Simulation summary

Calculations on MgRh2Zn in P4/mmm with optB88-vdW yield a DOS near E_F (about ±0.4 eV) of 0.820 states/eV per atom.
With GGA-PBEsol, we obtain for Sb substituting for Ti (site 3 of 3) in Ti5Al2C3 in R-3m (1 in 20) a DOS near E_F (about ±0.4 eV) of 0.373 states/eV per atom.
Calculations on V substituting for Mo in β-MoGe2 in I4/mmm (1 in 9) with r²SCAN+rVV10 yield a DOS near E_F (about ±0.4 eV) of 0.257 states/eV per atom.
Calculations on an Al atom occupying a Ga lattice site in tetragonal Cu7 Ga1 Si2 in I4/mmm (1 in 5) with GGA-PBEsol yield a DOS near E_F (about ±0.4 eV) of 0.306 states/eV per atom.
Calculations on a neutral Te-on-Ca antisite in Ca3LaY3Te8 in R-3m (30-atom cell) with MS0 (remark: doubtful: the cell, or its vacuum, may be too small for this result) yield a DOS near E_F (about ±0.4 eV) of 0.246 states/eV per atom.
Calculations on trigonal As2 Ba1 La1 Ni2 in P-3m1 with AM05 yield a DOS near E_F (about ±0.4 eV) of 0.685 states/eV per atom.
With r²SCAN+SOC, we obtain for a Ta atom occupying a Sc lattice site in trigonal C1 Sc2 in P-3m1 (1 in 18) a DOS near E_F (about ±0.4 eV) of 0.763 states/eV per atom.
With GGA-PBEsol, we obtain for a neutral Al vacancy (next to 3 N and 1 P) in In2Al2N3P in Pm (32-atom cell) a DOS near E_F (about ±0.4 eV) of 0.203 states/eV per atom.
Calculations on β-Pt2Si with LDA yield a DOS near E_F (about ±0.4 eV) of 0.209 states/eV per atom.
Calculations on a La atom occupying a Sr lattice site in tetragonal Al1 Sn3 Sr2 Zn4 in P-4m2 (1 in 8) with r²SCAN (remark: doubtful) yield a DOS near E_F (about ±0.4 eV) of 0.215 states/eV per atom.
With AM05, we obtain for a Ru atom occupying a Fe lattice site in hexagonal Fe3 Mn1 in P63/mmc (1 in 18) a DOS near E_F (about ±0.4 eV) of 1.183 states/eV per atom, a total magnetic moment per cell of 0.000 μB and a largest local spin magnetic moment μ_spin of 0.001 μB.
With r²SCAN+rVV10, we obtain for a neutral vacant Co site (site 2 of 2) in rhombohedral Co4 O8 Sr1 in R-3m (26-atom cell) a DOS near E_F (about ±0.4 eV) of 0.450 states/eV per atom, a spin polarization near the Fermi level of -83.97 %, a total magnetic moment per cell of 7 μB and a largest local spin magnetic moment μ_spin of 0.659 μB.